formula  space group  theory  remark  result
orthorhombic WF6  -  rev-vdW-DF2  not checked against measurements; has imaginary modes  ΔHf(298 K) from W(s) and F2(g, 1 bar), harmonic approximation -2.750 eV per atom
MoI2  Cmce  r2SCAN+rVV10//rev-vdW-DF2  not checked against measurements  ΔHf(298 K) from Mo(s) and I2(g, 1 bar), harmonic approximation -0.692 eV per atom
eta2-CuAl  -  r2SCAN+rVV10//rev-vdW-DF2  -  harmonic formation enthalpy at 298 K -0.234 eV per atom
monoclinic CuF2  P21/c, #14  RPBE//rev-vdW-DF2  not checked against measurements; open d shells are described poorly without a U  ΔHf(298 K) from Cu(s) and F2(g, 1 bar), harmonic approximation -1.427 eV per atom
Co2B  I4/mcm, #140  rev-vdW-DF2  not checked against measurements  harmonic formation enthalpy at 298 K -0.253 eV per atom
δ-NbH2  -  RPBE//rev-vdW-DF2  not checked against measurements  ΔHf(298 K) from Nb(s) and H2(g, 1 bar), harmonic approximation -0.118 eV per atom
Mn5Si3-type Zr5Si3  P63/mcm, #193  optB88-vdW//rev-vdW-DF2  -  harmonic formation enthalpy at 298 K -0.774 eV per atom
Zr5Al3  I4/mcm  RPBE//rev-vdW-DF2  -  harmonic formation enthalpy at 298 K -0.376 eV per atom
hexagonal Ti5Si3  -  rev-vdW-DF2  -  harmonic formation enthalpy at 298 K -0.764 eV per atom
transjordanite (Ni2P)  -  RPBE//rev-vdW-DF2  not checked against measurements  ΔHf(298 K) from Ni(s) and P(s, black), harmonic approximation -0.463 eV per atom
HfCl4  P2/c, #13  r2SCAN+rVV10//rev-vdW-DF2  not checked against measurements; has imaginary modes  ΔHf(298 K) from Hf(s) and Cl2(g, 1 bar), harmonic approximation -2.151 eV per atom
Co2Zn11  I-43m, #217  optB88-vdW//rev-vdW-DF2  not checked against measurements  harmonic formation enthalpy at 298 K -0.078 eV per atom
Zr5Al4  P63/mcm  RPBE//rev-vdW-DF2  -  harmonic formation enthalpy at 298 K -0.415 eV per atom
D023 HfAl3  -  rev-vdW-DF2  -  harmonic formation enthalpy at 298 K -0.402 eV per atom
AlBr3  P21/c, #14  r2SCAN+rVV10//rev-vdW-DF2  not checked against measurements  ΔHf(298 K) from Al(s) and Br2(g, 1 bar), harmonic approximation -1.437 eV per atom
Ti3O5  C2/m  r2SCAN+rVV10//rev-vdW-DF2  not checked against measurements  ΔHf(298 K) from Ti(s) and O2(g, 1 bar), harmonic approximation -3.281 eV per atom
Zr2Si  I4/mcm, #140  rev-vdW-DF2  -  harmonic formation enthalpy at 298 K -0.783 eV per atom
MoOBr3  P21/c, #14  r2SCAN+rVV10//rev-vdW-DF2  not checked against measurements; open d shells are described poorly without a U  enthalpy of formation at 298 K, harmonic phonons, from solid Mo with O2 gas at 1 bar and Br2 gas at 1 bar -1.250 eV per atom
Pt2Si3  P63/mmc  RPBE//rev-vdW-DF2  has imaginary modes  harmonic formation enthalpy at 298 K -0.501 eV per atom
epsilon-HfH2  I4/mmm  rev-vdW-DF2  not checked against measurements  ΔHf(298 K) from Hf(s) and H2(g, 1 bar), harmonic approximation -0.468 eV per atom
AlCl3  C2/m, #12  optB88-vdW//rev-vdW-DF2  not checked against measurements  ΔHf(298 K) from Al(s) and Cl2(g, 1 bar), harmonic approximation -1.784 eV per atom
MoCl5  P-1, #2  RPBE//rev-vdW-DF2  not checked against measurements; has imaginary modes; open d shells are described poorly without a U  ΔHf(298 K) from Mo(s) and Cl2(g, 1 bar), harmonic approximation -0.721 eV per atom
Rh2Zn11  I-43m  RPBE//rev-vdW-DF2  not checked against measurements  harmonic formation enthalpy at 298 K -0.239 eV per atom
Ir2Zn11  I-43m, #217  RPBE//rev-vdW-DF2  not checked against measurements  harmonic formation enthalpy at 298 K -0.183 eV per atom